Computed values

- SrRh2Si2 (#70): r²SCAN maximum ρλ over the transport axes 74.7 ×10⁻¹⁶ Ω m²
- MgIn2 (#63): r²SCAN C_abs/V of a small sphere in water (400–700 nm) 3.6 μm²/μm³, C_abs/V of a small sphere in water (700–1350 nm) 1.1 μm²/μm³